Computed values

scandium indium telluride ScInTe₂ [R3̄m], (101̄4) surface plane | r2SCAN+rVV10 | work function: 3.6 eV
strontium iron oxide Sr₃Fe₂O₇ [Cmcm] | DFT-r2SCAN | density: 5.48 g/cm³ | energy above competing phases: 0 meV/atom | cohesive energy: 5.31 eV/atom | states at Fermi level: 0.08 per eV per atom
strontium iridium boride SrIr₄B₄ [P4₂/n], (310) surface plane | DFT-r2SCAN | work function: 4.4 eV
rubidium mercury antimonide RbHgSb [P6₃/mmc] | the relaxation of a second structure type (r2SCAN+rVV10) | theoretical change of the functional's gap to the half-Heusler form: 0.00 eV | change of volume to the half-Heusler form: -5.5 %
BeZnSi₂P₄ [I4̄] | r2SCAN+rVV10 | density: 2.99 g/cm³ | energy above competing phases: 10 meV/atom | cohesive energy: 4.09 eV/atom
indium chromium oxide In₂Cr₃O₈ [C2] | DFT-HSE06 (remark: the magnetic order is undecided) | magnetic moment: 0.0 μB per atom
lithium thallium indium fluoride LiTl₂InF₆ [Fm3̄m] | DFT-r2SCAN | density: 7.24 g/cm³ | energy above competing phases: -3 meV/atom | cohesive energy: 3.90 eV/atom
ThB4 [P4/mbm] | DFT-r2SCAN | shear modulus: 187 GPa | Young's modulus: 431 GPa; vs experiment: Young's modulus 148 GPa (ThB4 type)
La₄Se₂Br₃ [P3̄m1] | r2SCAN+rVV10 | volume: 30 Å³ per atom
titanium silicide Ti₅Si₄ [P4₁2₁2], (111) surface plane | DFT-r2SCAN | surface energy: 2.2 J/m²
Ca₂(Se₂O₅)(SeO₃) [P1̄] | DFT-HSE06 | theoretical band gap: 4.9 eV
Ge₂As₂Te₅ [P3̄m1] | DFT-HSE06 | theoretical band gap: 0.4 eV
BaSi₄O₉ [P6̄c2] | the RPA on formation and cohesion (on r2SCAN's orbitals) | cohesive energy by the RPA: 6.13 eV per atom | formation energy by the RPA: -3.14 eV per atom
bismuth nickel oxide Bi₂NiO₆ [P4₂/mnm] | r2SCANh (remark: the magnetic order is undecided) | largest atomic moment: 1.68 μB | magnetisation: 0.00 T
magnesium aluminum telluride MgAl₂Te₄ [I4̄] | AFQMC on the volume (with the RPA's size correction) | bulk modulus by AFQMC: 32.1 GPa | volume by AFQMC: 32.17 Å³ per atom | correction by AFQMC to the volume: -2.3 %
Be2PN3 [Cmc21] | DFT-r2SCAN | magnetic moment: 0.0 μB per atom